| Crystal | Symmetry | Theory | Result |
|---|---|---|---|
| C30H41KO6Si | R3m | r2SCAN+rVV10 | number of electrons in occupied 3p states per K atom 6.0; potassium 3p band centre (filled states only, valence band top at zero) -13.17 eV; number of electrons in occupied 1s states per H atom 0.7; hydrogen 1s band centre (filled states only, valence band top at zero) -6.16 eV; number of electrons in occupied 3p states per Si atom 2.1; silicon 3p band centre (filled states only, valence band top at zero) -3.01 eV |
| TlLaCdCl₆ | #163 | r2SCAN+rVV10 | number of electrons in occupied 4d states per Cd atom 10; cadmium 4d band centre (filled states only, valence band top at zero) -6.97 eV; number of electrons in occupied 3p states per Cl atom 5.5; chlorine 3p band centre (filled states only, valence band top at zero) -1.79 eV |
| Cu₆ZnIn | #187 | r2SCAN | number of electrons in occupied 5p states per In atom 3.0; DOS-weighted average of E − EF over occupied In 5p states -3.96 eV |
| TaNi₁₂Sn₃ | #123 | r2SCAN | number of electrons in occupied 5p states per Sn atom 3.0; DOS-weighted average of E − EF over occupied Sn 5p states -4.75 eV |
| C₆H₁₄Cl₂FeNO₅ | #2 | r2SCAN+rVV10 | number of electrons in occupied 2p states per N atom 3.2; nitrogen 2p band centre (filled states only, valence band top at zero) -6.26 eV; number of electrons in occupied 1s states per H atom 0.6; hydrogen 1s band centre (filled states only, valence band top at zero) -4.97 eV; number of electrons in occupied 3d states per Fe atom 5.8; iron 3d band centre (filled states only, valence band top at zero) -3.82 eV |
| LaUCd₂Sb₂O₂ | #99 | r2SCAN | number of electrons in occupied 5d states per La atom 1.4; DOS-weighted average of E − EF over occupied La 5d states -5.22 eV; number of electrons in occupied 4f states per La atom 0.2; DOS-weighted average of E − EF over occupied La 4f states -4.11 eV; number of electrons in occupied 6d states per U atom 1.5; DOS-weighted average of E − EF over occupied U 6d states -5.18 eV |
| ordered TiMnRhGa₀.₅Al₀.₅ | #115 | r2SCAN | number of electrons in occupied 3d states per Ti atom 2.9; titanium 3d band centre (filled states only, valence band top at zero) -2.25 eV; number of electrons in occupied 3d states per Mn atom 5.6; manganese 3d band centre (filled states only, valence band top at zero) -2.98 eV; number of electrons in occupied 4d states per Rh atom 8.3; rhodium 4d band centre (filled states only, valence band top at zero) -3.30 eV |
| Ba₃Pb₂(BO₃)₃Br | #20 | r2SCAN | number of electrons in occupied 5p states per Ba atom 5.9; barium 5p band centre (filled states only, valence band top at zero) -11.41 eV; number of electrons in occupied 6s states per Pb atom 1.8; lead 6s band centre (filled states only, valence band top at zero) -5.80 eV; number of electrons in occupied 6p states per Pb atom 1.0; lead 6p band centre (filled states only, valence band top at zero) -3.27 eV |